Calculated properties

[PBEsol] Y2AlN3 (Immm), +2.4% biaxial strain in the (010) plane (remark: doubtful): average ε∞ = 9.181, directionally averaged long-wavelength refractive index = 3.030